Simulation summary

crystal & symmetry & system & functional & remark & result \\
\hline
wurtzite CdSe & P63mc & interstitial Zn & DD-RSH-CAM & the guest may have taken a host atom's site & minimum Zn–Se interatomic distance in charge state +2 2.41 Å \\
gas-phase reaction C$_{2}$F$_{5}$COF⁻ → CF$_{3}$CFCFO⁻ + F & - & parent molecule: pentafluoropropionyl fluoride & ωB97M-V//ωB97X-D3(BJ) & not checked against measurements & E$_{diss}$ at 0 K 2.22 eV \\
gas-phase SnF$_{2}$Br$_{2}$ fragmenting into SnFBr$_{2}$ and atomic fluorine & - & - & B2GP-PLYP-D3(BJ)//ωB97X-D3(BJ) & not checked against measurements & 0 K bond dissociation energy 4.50 eV \\
the gas-phase dissociative electron attachment e⁻ + MoCl5(SMe) → MoCl4(SMe)⁻ + Cl & - & - & B2GP-PLYP-D3(BJ)//ωB97X-D3(BJ) & not checked against measurements & 0 K thermochemical limit for the reaction -2.50 eV \\
the gas-phase dissociation C2F5CH2OH → CF3CF2CHOH + H & - & parent molecule: 2,2,3,3,3-pentafluoro-1-propanol & r2SCAN-D4//ωB97X-D3(BJ) & not checked against measurements & 0 K bond dissociation energy 3.77 eV \\
InGaZnO$_{4}$ & P2/m, monoclinic & Tc substitutional on Ga, Ga and Zn ordered in rows, charge +2, spin 1, about Cs symmetry, nucleus: O with 1 Tc at 1.78 Å and 2 Zn at 2.09 Å, 1.78 Å from the atom with the most spin & r2SCAN on HSE06 geometries & - & oxygen-17 quadrupole coupling constant (QCC) 5.68 MHz; spin-up minus spin-down electron count in the atom's Voronoi cell 0.112 electrons \\
a-HfO$_{2}$ slab with 6.7 surface OH per nm² & - & reaction O-[C3H9Si]* + MoCl5 → O-MoCl4* + [C3H9Si]Cl at a full inhibitor layer of (dimethylamino)trimethylsilane (bound by SiMe3(NMe2) + H* → SiC3H9* + C2H7N; 2.5 per nm²), 1.19 nm² cell & HSE06-D3(BJ)//r2SCAN+rVV10 & not checked against measurements; one patch of a glass that a learned potential made; other bonds change too & reaction energy before product desorption, relative to the separated reactants -1.88 eV; net reaction energy with reactants and products at infinite separation -1.24 eV \\
half-Heusler MgAuSn & - & r2SCAN structure & r2SCAN + SOC + Boltzmann transport with a constant mean free path & the same calculation in r2SCAN missed its lab check & single-band carrier concentration at 295 K from the absolute value of the mean R$_{H}$ 2.43 ×10²² cm⁻³; Hall mobility per nanometre of carrier mean free path (T = 295 K) 2.03 cm²/Vs \\
dissociation of adsorbed TaH into adsorbed Ta and H on Si-terminated TaSi$_{2}$(10-12) & - & - & optB88-vdW//rev-vdW-DF2 & this method puts whole depositions too far uphill; the surface itself rearranges & reaction energy with each species adsorbed separately 0.30 eV \\
the gas-phase ion-pair formation e⁻ + CF2ClBr → CF2Br⁺ + Cl⁻ + e⁻ & - & - & PBE0-D3(BJ)//ωB97X-D3(BJ) & not checked against measurements & 0 K thermochemical limit for the reaction 8.23 eV \\
wurtzite GaN & - & P substitutional on N, net spin 1 μB at charge +1 and 0 μB at charge 0 & HSE06 & from an extrapolated curve; such barriers missed their lab check, and real ones can be far lower & classical h⁺ capture barrier (CCD curve crossing, q$_{initial}$ = 0) 0.02 eV; activation barrier for capture of a hole at charge 0, Marcus model 0.03 eV \\
ScRhGe & Pnma, orthorhombic & r2SCAN structure, axes b < a < c & r2SCAN + SOC + Boltzmann transport with a constant relaxation time & the same calculation in r2SCAN missed its lab check on Hall coefficients for a constant mean free path; the mean Hall coefficient's sign depends on the scattering that is assumed & low-field Hall coefficient R$_{0}$ for H ∥ a at T = 295 K 4.56 ×10⁻¹⁰ m³/C; weak-field ordinary Hall coefficient at 295 K with the magnetic field along the b axis 2.96 ×10⁻¹⁰ m³/C; low-field ordinary Hall coefficient R$_{H}$ at 295 K for B ∥ c -3.58 ×10⁻¹⁰ m³/C; direction-averaged ordinary low-field Hall coefficient R$_{H}$ at 295 K (negative for electrons) 1.31 ×10⁻¹⁰ m³/C \\
SiMe3Cl adsorbed on bare Si0.5Ge0.5(100), with buckled dimers (p(2×2)) & - & coverage 0.82 per nm², intact & r2SCAN+rVV10 & one random arrangement of the alloy; at best metastable, as a reacted form is lower in r2SCAN+rVV10 & shortest bond length between an Cl atom of the adsorbate and an Si atom of the surface 2.48 Å; largest change in Si–Cl bond distance upon adsorption 0.078 Å; largest change in Si–C bond distance upon adsorption -0.011 Å \\
gaseous PH2F & - & name: fluorophosphine & r2SCAN-D4//ωB97X-D3(BJ) & this method's mean absolute error is over its lab check's limit & ionization energy without geometry relaxation 10.43 eV \\
ordered Hf$_{0.5}$Zr$_{0.5}$O$_{2}$ & Pc, monoclinic & Ga substitutional on Hf, polar orthorhombic phase, Hf and Zr in alternate (001) planes, charge 0, spin 1/2, about C1 symmetry, nucleus: Hf with 7 O at 2.03 to 2.28 Å, 4.7 Å from the atom with the most spin & DD-PBE0 on HSE06 geometries & a lower, rearranged state exists & spin-up minus spin-down electron count in the atom's Voronoi cell 0.001 electrons \\
HMe-amd adsorbed on Si-terminated CoSi2(111) & - & HMe-amd: N,N'-dimethylacetamidine & rev-vdW-DF2 & - & closest N(ads)–Si(surf) contact 1.91 Å; r$_{max}$(C–N), adsorbate-internal bonds 1.47 Å; C-C bond length of the adsorbed species 1.50 Å \\
carbon-doped oxide (SiCOH) with one CH3 per Si (amorphous Si$_{22}$C$_{22}$O$_{33}$H$_{66}$ model) & - & reaction Si-CH3 + NH3 → Si-NH2 + CH4 of one molecule with one Si-CH3 bond, lowest found in a search over such bonds & r2SCAN+rVV10 & barely checked against measurements; the glass is a bond-switching model; probably about 0.2 eV too low, to judge by coupled cluster on molecules; the molecule may have easier ways to react & energy of the transition state with respect to the separated reactants (free molecule and glass) 1.67 eV \\
gaseous AgCl(NH3)⁺ & - & doublet, cation of: amminechlorosilver & ωB97X-D3(BJ) & - & R_Ag–Cl 2.349 Å; R_Ag–N 2.162 Å; angle subtended at Ag by Cl and N 180 degrees \\
the gas-phase dissociation Mo(O)EtCl⁺ → MoOCl + C2H5⁺ & - & - & ωB97M-V//ωB97X-D3(BJ) & not checked against measurements & E$_{diss}$ at 0 K 3.05 eV \\
NiAl & Pm-3m, cubic & unsupported 0.61-nm-thick nanosheet with (110) faces, made, 3 atomic layers, with 8.6 N atoms/nm² adsorbed in an ordered layer on the top face & PBEsol on rescaled r2SCAN geometries & not checked against measurements & nitrogen adsorption energy ΔE$_{ads}$ per adatom (referenced to ½ N$_{2}$, negative if favorable, without zero-point correction) 0.32 eV \\
pristine Ru(0001) & - & reaction C6H15O3Si* + H2 → Si(nPr)(OMe)3 + H* at a full inhibitor layer of trimethoxy(propyl)silane (bound by Si(nPr)(OMe)3 → SiC6H15O3* + ½ H2; 1.9 per nm²), 1.57 nm² cell, gas at 10 Pa & transition-state theory on rev-vdW-DF2//r2SCAN+rVV10 & r2SCAN+rVV10 missed its lab check on layers' densities and losses; a barrierless path may exist; a higher saddle may lie on the way; the reference surface relaxed to a lower form & log10 of the rate constant of the reverse reaction in s⁻¹ at 250 °C 9.6; log10 of the probability of reaction per gas-surface collision at 250 °C -0.4 \\
amorphous phase of In-Ga-Zn-O with 1:2:1 cation stoichiometry & - & O atom (bonded to 1 In and 2 Ga at 1.85 to 2.08 Å), defect-free, quenched sample 3 & HSE06 on r2SCAN geometries & such values missed their lab check; a learned potential made the glass & ¹⁷O quadrupole coupling constant (C_Q) 5.09 MHz \\
P at the Ru(0001)/Ta-terminated WC-type TaN(0001) coincidence interface & - & substituting for Ru 3.3 Å from the interface plane, one solute atom per 1.01 nm², matched at 16:13 surface cells, rotated by 13.9°, TaN strained by 2.2% and 2.2% & r²SCAN & not checked against measurements; an idealized interface, with no sites tried inside the TaN & solute binding energy relative to a substitutional site in bulk Ru, negative if bound -0.50 eV \\
4-layer stack of BN in Ab Ca Bc Cb stacking & - & sites lettered from the bottom, anions in capitals & rev-vdW-DF2 with spin-orbit coupling & not checked against measurements & computed E$_{g}$ 4.18 eV \\
one Ag atom on a free-standing octahedral (1T) TiS$_{2}$ monolayer missing one S atom from the upper face and a nearest S atom from the lower face & - & at the transition state for passing through & r2SCAN+rVV10 & - & distance of the atom from the monolayer mid-plane 0.00 Å; net atomic charge of Ag from Bader analysis 0.24 e; minimum Ag–S distance 2.49 Å; minimum Ag–Ti distance 2.61 Å; energy penalty for distorting the sheet 0.98 eV \\
the gas-phase dissociative electron attachment e⁻ + MnOCl → MnO⁻ + Cl & - & - & CCSD(T)//ωB97X-D3(BJ) & not checked against measurements; spin-contaminated & 0 K thermochemical limit for the reaction 2.35 eV \\
HfF$_{4}$(100) slab with one more HfF$_{4}$ unit & - & reaction Hf* + 4 F* + H2(g) → HfHF3(g) + HF(g) at the added Hf atom (originally bonded to 6 F), 1.52 nm² cell & rev-vdW-DF2//r2SCAN+rVV10 & r2SCAN+rVV10 missed its lab check on which materials etch & ΔE$_{overall}$ per atom removed 3.47 eV \\
bare Si(100) p(2×2) surface with tilted dimers & - & intact adsorbed RuCp2, coverage 0.85 per nm² & r2SCAN on r2SCAN+rVV10 geometries & partly dissociated, with a bond stretched by over 18% & adsorbate-induced VL shift vs. the surface before adsorption -1.27 eV \\
polar o-HfO$_{2}$ with 6.25% of the cations replaced by Gd and 1.56% of the O sites left vacant as compensation & - & (001) film at -3% biaxial strain, one quasi-random Hf30Gd2O63 cell, single domain, axis 1 the long one and 3 along the polarization as counted from fluorite & LDA & not checked against measurements & stress-form piezoelectric constant (e31) -0.38 C m⁻²; stress-form piezoelectric constant (e32) -1.63 C m⁻²; stress-form piezoelectric constant (e15) 0.13 C m⁻²; stress-form piezoelectric constant (e24) 0.90 C m⁻² \\
GaN, layered hexagonal, buckling suppressed by constraint, In dopant on 33.3% of cation sites & - & stress-free, one quasi-random Ga32In16N48 cell & LDA & not checked against measurements & relative energy with respect to the wurtzite phase 422.4 meV per formula unit \\
amorphous In-Ga-Zn oxide (In:Ga:Zn = 2:1:1) & - & O atom (bonded to 2 In and 2 Zn; 2.83 Å from the defect) at interstitial H (charge -1; as a hydroxyl; nearest metals Ga at 2.3 Å, Zn at 2.5 Å, In at 2.7 Å, In at 2.8 Å and Zn at 2.8 Å) & r²SCAN & not checked against measurements; a learned potential made the glass; it may ionize in a larger cell; metals trap two of the electrons, and in HSE06 such forms are almost never as stable as charge +1; includes a lasting rearrangement of the glass; without the cell's charged background, about 0.2 eV higher per unit of positive charge; with the core hole its sign may differ & O 1s BE shift (initial state only) vs. mean O BE of the defect-free film -0.05 eV; defect-induced initial-state shift in the O 1s binding energy of the same atom -0.12 eV \\
otherwise H-covered Si(001)-2×1, with one Sb atom in the nearest like top site that isn't bonded to the site & - & reaction Si2H6(g) → SiH3* + SiH3* (dissociative adsorption) at the two atoms of one dimer (bare Si and bare Si), no H on Sb, 2.36 nm² cell & r2SCAN+rVV10 & - & ZPE(TS) − ZPE(adsorbed state) -0.07 eV; ZPE correction to the apparent activation barrier, measured from the separated reactants -0.04 eV; zero-point energy correction to the adsorption energy before reaction 0.03 eV; ZPE correction to the reaction energy, separated reactants → product 0.05 eV \\